Simulation summary

| Formula | Symmetry | System | Method | Remark | Formation enthalpy change of the defect in charge state +1 with +2% equibiaxial strain in the (001) plane, Fermi energy at the valence-band edge [meV] |
|---|---|---|---|---|---|
| 4H-SiC | P6_3mc, hexagonal | C-site vacancy adjacent to a S dopant on a C site (V_C–S_C), most stable geometry for each charge state | HSE06 | a charge isn't stable at this strain; not checked against measurements | -48 |